Computed values

Calculations on MgFeOF₃ (Cc) with r2SCAN+U yield a net moment of 0.00 μB/atom.
Calculations on FePtGe₂ (Pmn2₁) with r2SCAN yield a net moment of 0.00 μB/atom.
Calculations on Mg₂Au (Pnma) with r2SCAN yield a net moment of 0.00 μB/atom.
Calculations on K2RuNbO6 (Imma) with r2SCAN yield a net moment of 0.00 μB/atom.